First-principles data

crystal	space group	case	functional	remark	energy difference E − E_FM (reference initialized as FM) [meV per V atom]
VCa2O4	I-42d	no spin	PBEsol+U	doubtful: it includes the strain energy of another functional's geometry	688.7
Al3VZr2	R-3m	spins alternating (10-10) planes	r2SCAN	doubtful: it includes the strain energy of another functional's geometry	-40.55
VTe2	P-6m2	no spin	vdW-DF2	doubtful: it includes the strain energy of another functional's geometry	235.4
ZrV2Se4Te2	P3m1	no spin	LDA	doubtful: it includes the strain energy of another functional's geometry	-12.69
PtSnVSe6	Cm	spins alternating (010) planes	r2SCAN+D3(BJ)	doubtful: it includes the strain energy of another functional's geometry	6.57
HfVSn2S8	P3m1	no spin	r2SCAN+D3(BJ)	doubtful: it includes the strain energy of another functional's geometry	346.4
VSe2	P-3m1	spins alternating (10-11) planes	vdW-DF-C09	doubtful: it includes the strain energy of another functional's geometry	8.81
PtSn2VS8	P-3m1	no spin	TM	doubtful: it includes the strain energy of another functional's geometry	203.8
Nb2V2S5Se3	Pm	no spin	SOGGA11	doubtful: it includes the strain energy of another functional's geometry	6.39
Pt2VHfSe8	P2/m	spins alternating (100) planes	HSE06+D3(BJ)	doubtful: it includes the strain energy of another functional's geometry	9.31
VF4	P21/c	no spin	vdW-DF-cx	-	292.4
VHgS2	Pmc21	no spin	LDA	doubtful: it includes the strain energy of another functional's geometry	-27.54
VZr3O	Cmcm	spins alternating (001) planes	LDA	doubtful: it includes the strain energy of another functional's geometry	13.55
VZrHfTe6	Cm	no spin	vdW-DF-cx	doubtful: it includes the strain energy of another functional's geometry	163.5
D022 VPt3	I4/mmm	spins alternating (001) planes	r2SCAN	doubtful: it includes the strain energy of another functional's geometry	2.17
VPbS3	Cmc21	no spin	HSE06	doubtful: it includes the strain energy of another functional's geometry	883.9